Crystal, Symmetry, System, Theory, Remark, Result
4H-carborundum, -, "B_C-F_i associate, 4H polytype, charge +2, on the C site with 4 Si at 1.89 Å", r2SCAN, -, Bader charge of Si (mean over 2 atoms 3.4 Å from the defect's centre) 2.75 e; Bader charge of Si (one atom 4.8 Å from the defect's centre) 2.72 e; Bader charge of C (one atom 4.8 Å from the defect's centre) -2.73 e
bare Cu(100), -, "Si atom (bonded to 4 H, and to 2 Cu of the surface) of intact adsorbed SiH4, coverage 0.99 per nm²", r2SCAN on r2SCAN+rVV10 geometries, "at best metastable, as a reacted form is lower", "Bader charge of Si (ground state) 2.18 e; Bader charge of Si (with the core hole, counting its charge) 0.99 e; adsorbate's gain of Bader electrons with the core hole (which overstates the charge transfer) 0.97"
pristine (101) facet of anatase TiO2, -, "Si atom (in F3Si; bonded to 3 F, and to O of the surface) of reacted SiF4 (split into F3Si (on O and Ti) and F (on Ti)), coverage 0.86 per nm²", r2SCAN on r2SCAN+rVV10 geometries, other products may be lower, "Bader charge of Si (ground state) 3.25 e; Bader charge of Si (with the core hole, counting its charge) 3.57 e; adsorbate's gain of Bader electrons with the core hole (which overstates the charge transfer) 0.31"
NbB2, P6/mmm, Si migration by the interstitial mechanism, r2SCAN, -, Bader charge of Si (at the transition state) 1.37 e; magnetic moment of Si (at the transition state) 0 μB; relaxation volume (at the transition state) 21.0 Å³; shortest Si-B distance (at the transition state) 1.89 Å; shortest Si-Nb distance (at the transition state) 2.18 Å
H-covered Si(100)-p(2×1) with all dimers doubly occupied (one H per dimer Si), -, "surface Si atom (bonded to 4 Si, and to Ni of the adsorbate; 1.1 Å below the adsorbate-free surface's top heavy atom) beside the adsorbed product of the step Si-H* + Ni(acac)2 → Si-Ni(acac)* + Hacac, coverage 0.85 per nm²", r2SCAN on r2SCAN+rVV10 geometries, the product may have lower forms, "Bader charge of Si (ground state) -0.06 e; Bader charge of Si (with the core hole, counting its charge) -1.33 e"
bare C54-TiSi2(001), -, "surface Si atom (bonded to 2 Si and 4 Ti, and to Se of the adsorbate; level with the adsorbate-free surface's top heavy atom) beside reacted H2Se (split into HSe (on Si and Ti) and H (on Si and Ti)), coverage 0.64 per nm²", r2SCAN on r2SCAN+rVV10 geometries, "the thin slab distorts; the surface is metastable, as it has a lower form; other products may be lower", "Bader charge of Si (ground state) -0.22 e; Bader charge of Si (with the core hole, counting its charge) -0.80 e"
clean NiSi(010) surface (indexed in Pnma with b as the shortest axis), -, "surface Si atom (bonded to 4 Ni, and to S of the adsorbate; level with the adsorbate-free surface's top heavy atom) beside reacted BuSH (split into C4H9S (on Si) and H (on Si)), coverage 0.89 per nm²", r2SCAN on r2SCAN+rVV10 geometries, "the thin slab distorts; the surface is metastable, as it has a lower form; other products may be lower", "Bader charge of Si (ground state) 0.71 e; Bader charge of Si (with the core hole, counting its charge) -0.10 e"
clean Si0.5Ge0.5(100)-p(2×2) with buckled dimers, -, "surface Si atom (bonded to 3 Ge, and to O of the adsorbate; 0.6 Å below the adsorbate-free surface's top heavy atom) beside intact adsorbed CO2, coverage 0.82 per nm²", r2SCAN on r2SCAN+rVV10 geometries, one random arrangement of the alloy, "Bader charge of Si (ground state) 0.96 e; Bader charge of Si (with the core hole, counting its charge) 0.27 e"